First-principles data

compound; space group; system; method; remark; result
wurtzite beryllium monoxide; #186; substitutional phosphorus impurity at the oxygen site (P_{O}), direction-averaged, q = -1, n_def = 1e20 cm⁻³, carrier-phonon scattering not included; r2SCAN + T-matrix and Boltzmann transport; "this method missed its lab check on dopants that give free carriers; the defect's scattering is probably a little low; the change in the bonds probably reaches beyond the atoms calculated"; LTC at 300 K with the defect modelled solely by changes in interatomic force constants 195 W/(m·K)
monoclinic ZrO₂(-111), hydroxylated (4.5 bridging OH per nm²); -; "reaction O-H* + HfCl4 → O-HfCl3* + HCl at a full inhibitor layer of acetylacetone (enol) (bound by Hacac + OH* → C5H7O2* + H2O; 3.0 per nm²), less one molecule per cell,, supercell area 1.33 nm², p_gas = 10 Pa"; transition-state theory on ωB97M-V//r2SCAN+rVV10; "not checked against measurements; a lower path may exist; from a constrained structure, not a true saddle; the reference layer relaxed to a lower form; the top may be a constrained point on the way into the layer; with estimated vibrations"; "log10 of net reaction events per site per second at 150 °C, disregarding competing reactions 1.2; log10 of net reaction events per site per second at 250 °C, disregarding competing reactions 3.4; log10 of net reaction events per site per second at 350 °C, disregarding competing reactions 4.0"
m-hafnium(IV) oxide; -; nitrogen interstitial defect (Nᵢ); DD-RSH-CAM; "a lower state may be missing; a charge may not be stable; this method missed its lab check on levels"; "ZPL position for electron capture by a center of charge 0 3.41 eV; lattice relaxation energy for electron capture by the 0 charge state 1.77 eV; peak photon energy emitted if electron capture by the 0 charge state is radiative 1.64 eV; spectral width of the emission at T = 300 K (e⁻ capture, initial q = 0) 0.83 eV"
gas-phase DEA reaction SiFBr + e⁻ → SiF⁻ + Br; -; -; PBE0-D3(BJ)//ωB97X-D3(BJ); not checked against measurements; thermochemical onset at 0 K 2.96 eV
Si-N bond scission by aqueous NH₃ in Si(NH₂)₃-N(SiH₃)₂ (a model cluster for Si3N4); -; with 3 extra explicit water molecules and 1 M etchant, via an associative route; ωB97M-V/C-PCM//B3LYP-D4; "this method missed its lab check; in ωB97M-V/SMD it lies below a neighboring minimum, so is no barrier from that side"; relative free energy of TS2 at 25 °C (Si-N bond formation, separated reactants taken as zero) 74.6 kJ/mol
the gas-phase dissociative ionization e⁻ + NbF2Cl → NbF2⁺ + Cl + 2 e⁻; -; -; ωB97M-V//ωB97X-D3(BJ); not checked against measurements; thermochemical onset at 0 K 12.35 eV
silicon-doped wurtzite AlN (6.25% of the cation sites) with 2.08% compensating cation vacancies; -; film orientation (0001), -3% biaxial strain, Al₄₄Si₃N₄₈ simulation cell, one quasi-random structure; r2SCAN+rVV10; -; "cell volume per cation 19.68 Å³; axial ratio c/a 1.680; u_avg (wurtzite internal parameter) 0.3735; average in-plane stress (positive = tensile, negative = compressive) -16.1 GPa"
bcc Mo Σ9 (221)[1-10] symmetrical tilt grain boundary containing Ta; -; substituted for Mo, areal solute concentration 1.12 atoms/nm²; LAK + Landauer transport; "the same calculation in r2SCAN missed its lab check on pure metals' clean boundaries; may not be converged"; "additional specific resistance due to the solute -0.092 fΩ m²; AR 0.852 fΩ m²; average electron reflection coefficient 49.5 %; G/A (Landauer) 0.5812 ×10¹⁵ S/m²"
O_i defect in amorphous Ga-Zn oxide, cation ratio Ga:Zn = 1:5; -; peroxo species when q = 0, r(O–Zn) = 2.03, 2.04, 2.06 Å and, for the partner atom, r(O′–Zn) = 1.93, 2.10 Å; HSE06 (relaxed in HSE06); "a learned potential made the glass; not checked against measurements, and a related check on crystals missed; one site in one model"; "(0/1−) thermodynamic transition level below the conduction band edge 0.72 eV; (1−/2−) thermodynamic transition level below the conduction band edge 1.15 eV; (0/2−) thermodynamic transition level above the valence band edge 1.65 eV; acceptor ionization energy (0/1−) 1.87 eV; (1−/2−) thermodynamic transition level above the valence band edge 1.44 eV"
wurtzite Al₀.₆₇Sc₀.₃₃N containing 16.7 at.% boron relative to total cations; -; film orientation (0001), 0% biaxial strain, Al₂₄Sc₁₆B₈N₄₈ simulation cell, one quasi-random structure; DFT (PBEsol); not checked against measurements; "a lattice parameter 3.222 Å; cell length c 4.819 Å"
gas-phase DEA reaction AlBr₃ + e⁻ → AlBr₂⁻ + Br; -; -; B2GP-PLYP-D3(BJ)//ωB97X-D3(BJ); not checked against measurements; thermochemical onset at 0 K 1.74 eV
SrF2(111); -; reaction Sr(CH3)* + F* + Al(CH3)3(g) → Sr(CH3)2* + AlF(CH3)2(g) at a top Sr atom (originally bonded to 7 F), 1.29 nm² cell; RPBE//r2SCAN+rVV10; not checked against measurements; reaction energy of ligand uptake 1.19 eV
ligand redistribution WOCl₄(g) + AlH₃(g) → WH(O)Cl₃(g) + AlH₂Cl(g); -; -; PW6B95-D3(BJ)//ωB97X-D3(BJ); not checked against measurements; heat of reaction ΔH at 298 K -83.2 kJ/mol
clean W(110) compared with amorphous SiO₂ with an OH density of 4.1 nm⁻²; -; "initial uptake of trimethylaluminium after the inhibitor aniline (100 Pa; a layer with a one-molecule gap in each cell wherever it stays), precursor supplied at 10 Pa"; transition-state theory on r2SCAN+rVV10 (no better than guessing on published processes); "this method missed its lab check on sticking probabilities; first steps on ideal surfaces, not a film's selectivity; one patch of a glass that a learned potential made; the slab has a lower form; this approach missed its lab check on selectivity; uptake on W(110) may be too high"; "log10[uptake rate on W(110) / uptake rate on SiO₂] at 150 °C 0.0; log10[uptake rate on W(110) / uptake rate on SiO₂] at 250 °C 0.0; log10[uptake rate on W(110) / uptake rate on SiO₂] at 350 °C 0.0"
amorphous In-Ga-Zn oxide (In:Ga:Zn = 1:1:4); -; "Zn atom (bonded to 4 O; 2.65 Å from the defect) at interstitial H (charge -1; as H on metal; nearest metals Zn at 1.6 Å, Zn at 2.0 Å, Zn at 2.5 Å, Zn at 2.7 Å and Zn at 3.1 Å)"; r2SCAN meta-GGA; "such values missed their lab check; a learned potential made the glass; usually not the lowest form at this charge"; "⁶⁷Zn quadrupole coupling constant (C_Q) 19.5 MHz; electric field gradient asymmetry parameter 0.63"
a-InGaZnO (In:Ga:Zn = 1:2:1); -; "Ga atom (neighbours O at 1.84, 1.84 and 1.86 Å; H at 1.66 Å; nearest metal In at 3.01 Å; 1.66 Å from the defect) at an O vacancy holding one H (charge +1; as H on metal; the missing O was bonded to 1 In, 1 Ga and 1 Zn; nearest metals Ga at 1.8 Å, In at 2.1 Å, Zn at 2.5 Å, Ga at 2.8 Å and Zn at 3.4 Å)"; r2SCAN ΔSCF; "not checked against measurements; a learned potential made the glass; without the cell's charged background, about 0.2 eV higher per unit of positive charge"; Ga 2p core-level shift (CLS) from the mean Ga binding energy in the pristine film 0.07 eV